Computed values

amorphous Al2O3 surface at a coverage of 7.2 F atoms per nm², surface Al atom (bonded to 2 F and 2 O, and to C of the adsorbate; 1.0 Å below the adsorbate-free surface's top heavy atom) beside intact adsorbed InMe3, coverage 0.90 × 10¹⁴ cm⁻² by PBEsol ΔSCF on r2SCAN+rVV10 geometries (remark: its lab check passed, but had no case like this; one small patch, and a learned potential made the glass; the surface is metastable, as it has a lower form; its calibration, in a metal, may not carry over; at best metastable, as a reacted form is lower; a bond of the surface opens) → Al 2p3/2 core-electron binding energy (CEBE) from the adsorbate-free substrate's vacuum level on a scale anchored to one measured line 80.75 eV